Calculated properties

According to DFT-r2SCAN, Sc5Ru4Ge (P4/mmm) has a reflectivity (450 nm) of 42 %, a reflectivity (550 nm) of 47 %, a reflectivity (633 nm) of 45 % and a reflectivity (650 nm) of 46 %.
According to r2SCAN+rVV10, monoclinic GaTeI7 (Pc) has an E(VB) − E(VB−1) of 0.00 eV.